Simulation summary

## MgCdTe<sub>2</sub> (Cm), antisite Te on the Cd sublattice, position 2a, x/a = 0.75, y/b = 0, z/c = 0.25
r²SCAN+rVV10 with HSE06 band edges results
ZPL (h⁺ capture at q = -1): 1.59 eV
reorganization energy for hole capture by the q = -1 defect: 0.85 eV
mean phonon energy ħω for hole capture at q = -1: 10 meV
lower-bound Huang-Rhys factor for capture of a hole by the defect with charge -1: 83.0
classical barrier height E<sub>b</sub> for nonradiative h⁺ capture at q = -1: 0.16 eV
luminescence peak if a centre of charge -1 captures a hole radiatively: 0.75 eV

## vanadium pentoxide (C2/m), S-on-O substitution, on the 4i (0.15, 0, 0.48) site
r²SCAN+rVV10 with HSE06 band edges results
remark: further charges may be stable
ZPL (h⁺ capture at q = +2): 1.94 eV
reorganization energy for hole capture by the q = +2 defect: 0.86 eV
mean phonon energy ħω for hole capture at q = +2: 67 meV
lower-bound Huang-Rhys factor for capture of a hole by the defect with charge +2: 12.9
classical barrier height E<sub>b</sub> for nonradiative h⁺ capture at q = +2: 0.34 eV
luminescence peak if a centre of charge +2 captures a hole radiatively: 1.08 eV

## As2SeS2 (P21/c), F on S's site, site 4e at 0.37 0.63 0.38
r²SCAN+rVV10 with HSE06 band edges results
remark: further charges may be stable
ZPL (h⁺ capture at q = -1): 1.18 eV
reorganization energy for hole capture by the q = -1 defect: 0.44 eV
mean phonon energy ħω for hole capture at q = -1: 15 meV
lower-bound Huang-Rhys factor for capture of a hole by the defect with charge -1: 29.2
classical barrier height E<sub>b</sub> for nonradiative h⁺ capture at q = -1: 0.31 eV
luminescence peak if a centre of charge -1 captures a hole radiatively: 0.74 eV

## Mg<sub>2</sub>CdSe<sub>3</sub> (Cc), Co-on-Mg substitution, position 4a, x/a = 0, y/b = 0.08, z/c = 0
r²SCAN+rVV10 with HSE06 band edges results
E<sub>ZPL</sub> (electron capture, initial charge +1): 2.54 eV
lattice reorganization energy λ (e⁻ capture, initial q = +1): 0.27 eV
mean phonon energy ħω for electron capture at q = +1: 28 meV
Huang–Rhys factor (lower bound) for electron capture in the +1 charge state: 9.8
classical electron capture barrier for charge state +1: 4.69 eV
photoluminescence peak energy for radiative recombination of a conduction-band electron with the defect in charge state +1: 2.27 eV